| Formula | Symmetry | System | Method | Remark | Formation energy [eV] |
|---|---|---|---|---|---|
| Ga6N3P2As | Pm, no. 6 | neutral Li_i defect, pure-element reservoirs, 24-atom supercell | rev-vdW-DF2 | doubtful: it includes the strain energy of another functional's geometry | 0.51 |
| Ca2AgGa5 | P2_1/m, no. 11 | neutral C_i defect, pure-element reservoirs, 32-atom supercell | MS-B86bl | doubtful: it includes the strain energy of another functional's geometry | 2.95 |
| BaPtBi | P-6m2 | neutral H interstitial, 24-atom cell, from the pure elements | r2SCAN+D3(BJ)-ATM+SOC | doubtful: it includes the strain energy of another functional's geometry | -0.13 |
| Sr2Ca4La | P3m1, no. 156 | neutral Sr_La defect, pure-element reservoirs, 28-atom supercell | r2SCAN+SOC | - | 0.03 |
| MgLaGa2Al | I-4m2, no. 119 | neutral La_Mg defect, pure-element reservoirs, 25-atom supercell | PET-MAD-S 1.6 (machine-learned potential) | - | 1.31 |
| Mg3CdZn2Te6 | Cm, no. 8 | neutral V_Mg defect (site 1 of 3), pure-element reservoirs, 36-atom supercell | hybrid DFT (HSE06) | doubtful: it includes the strain energy of another functional's geometry | 4.67 |
| MnS2O6F2 | P-3, no. 147 | neutral Cu_i defect, pure-element reservoirs, 33-atom supercell | DFT (LDA) | doubtful: it includes the strain energy of another functional's geometry | 2.36 |
| V5Ga3 | Fmmm | neutral V vacancy (11-fold site), 32-atom cell, V-rich | PET-MAD-S 1.6 (machine-learned potential) | - | 1.87 |
| Zr3Nb3C2N4 | P4mm, no. 99 | neutral Nb_Zr defect (site 1 of 3), pure-element reservoirs, 48-atom supercell | hybrid DFT (HSE06) | doubtful: it includes the strain energy of another functional's geometry | 1.66 |
| In8Te3Se2S3 | Cm | neutral In-on-Te antisite (site 1 of 3), 48-atom cell, from the pure elements | r2SCAN+SOC | doubtful: it includes the strain energy of another functional's geometry | 0.35 |
| ordered LaTe0.75S0.25 | R-3m, no. 166 | neutral V_Te defect (site 2 of 2), pure-element reservoirs, 32-atom supercell | BEEF-vdW | doubtful: it includes the strain energy of another functional's geometry | 3.89 |
| InNbO3 | - | neutral In-on-Nb antisite in a sheet, 30-atom cell, from the pure elements | MACE-MPA-0 (machine-learned potential) | - | 4.13 |